Simulation summary

Formula & Space group & Case & Method & Remark & Result \\
\hline
Ta2CaBaO6 & P4/mmm, tetragonal & neutral calcium monovacancy, 40-atom supercell & r²SCAN+D3(BJ)+SOC & - & density of states within about 0.4 eV of the Fermi level 0.218 states/eV per atom \\
fergusonite NbYO4 & C2/c, monoclinic & cadmium on the yttrium site, substituted fraction x = 1/4 & r²SCAN & - & net spin moment of the cell 0.982 μB; largest spin moment on one atom 0.083 μB \\
(100) Zn3Cd2S4Se surface & Imm2, orthorhombic & d_slab = 5.9 Å & HSE06 & - & computed band gap 2.78 eV \\
NiPd2VGe2 & P2_1/m, monoclinic & - & r²SCAN & - & formation energy -0.32 eV per atom \\
delafossite InCuO2 & R-3m, rhombohedral & tungsten on the copper site, substituted fraction x = 1/7 & PBEsol & - & substitution energy 2.55 eV \\
(10-10) Zr2Ge surface & P-62m, hexagonal & d_slab = 6.4 Å & r²SCAN & - & mean distance to the nearest neighbour 2.773 Å; distance between the film's outermost nuclei 4.728 Å; shortest distance between two atoms 2.723 Å \\
Cs2Au4AsP & Amm2 & - & PBEsol0 & doubtful: it includes the strain energy of another functional's geometry & energy of mixing from CsAu2P and CsAu2As in the Cmcm structure 3.676 meV/atom \\
Sc3Y5As4P4 & C2/m, monoclinic & - & PBEsol & - & elastic Debye temperature 408.9 K \\
(0001) Li3As surface & P6_3/mmc, hexagonal & d_slab = 3.9 Å & r²SCAN & - & ionization energy 2.96 eV \\
CoFe3 & P4/nmm, tetragonal & neutral cobalt monovacancy, 32-atom supercell, Co-rich conditions & r²SCAN+rVV10 & doubtful: it includes the strain energy of another functional's geometry & formation energy 2.55 eV \\
spinel HgRb2C4N4 & - & phosphorus on the carbon site, substituted fraction x = 1/16 & DD-r²SCANH & doubtful & computed widest gap near the Fermi level 4.769 eV \\
SiSn & Pmna & - & LDA & doubtful: it includes the strain energy of another functional's geometry & formation energy 0.13 eV per atom \\
InSO3H & P-1, triclinic & - & PBEsol & - & formation energy -1.02 eV per atom \\
TiCoNiZn & I-4m2 & - & PBEsol & - & formation energy -0.40 eV per atom \\
La5SiTe4 & I4/m & (100) surface, 10.0 Å film & HSE06 & doubtful: it includes the strain energy of another functional's geometry & surface energy 0.77 J/m² \\
(100) PtK2RbO4 surface & I-4m2, tetragonal & d_slab = 15.8 Å & PBEsol & - & density of states within about 0.2 eV of the Fermi level 1.498 states/eV per atom \\